RPBE//rev-vdW-DF2 run on the reaction cyclo[C(CH(CH3)2)CH2CH2CH(CH3)CH2CH2]* → cyclo[C(CH(CH3)2)CH2CH2CH(CH3)CH2CH]* + H* on Ru(0001) finished: activation barrier relative to the adsorbed reactant = 0.44 eV